Computed values

Formula  Space group  Functional  Magnetization M [Bohr magnetons per atom]
CrO6Te  P2_1  r2SCAN+rVV10  0.0